Calculated properties

At the PBE0-D3(BJ) level, gaseous PH2Me shows a central-atom-to-ligand P-H distance of 1.420 Å, a central-atom-to-ligand P-C distance of 1.850 Å, an intrinsic atomic orbital charge on the central P of 0.17 e and a q(P) of the central atom from Bader analysis of 1.50 e.